First-principles data

At the r2SCAN level, Sc2Co5NiB2 [P4/mbm] shows a nearest neighbours (Co–B) of 2.07 Å, a nearest neighbours (Co–Ni) of 2.45 Å and a nearest neighbours (Sc–B) of 2.47 Å.